With HSE, we obtain for Zn₂Sb₂O₇ (C2/m) (+2.4% uniaxial strain along [001], other dimensions held) an electron effective mass m* of 0.30 m_0.
With HSEsol, we obtain for Cu2CdGeS3Se (Cm) an electron effective mass m* of 0.15 m_0.
Calculations on tetragonal AgGaS₂ with HSE yield an electron effective mass m* of 0.19 m_0.
With r²SCAN, we obtain for TlNbO₄ (P2/c) an electron effective mass m* of 0.88 m_0.
With r²SCAN, we obtain for GaNbO4 (Cmmm) an electron effective mass m* of 0.67 m_0.
Calculations on C₁₆H₁₁BrO (P2₁/c) (at 1 GPa) with rVV10 (remark: doubtful) yield an electron effective mass m* of 6.78 m_0.
With BLYP, we obtain for CdTe (P4₂/mnm) (+3.38% shear strain between [001] and [110]) an electron effective mass m* of 0.07 m_0. In the lab, unstrained CdTe (zincblende, F-43m) shows an electron mass of 0.096 m_e (298 K).
Calculations on ScAgV₂O₇ (C2) with r²SCAN yield an electron effective mass m* of 2.00 m_0.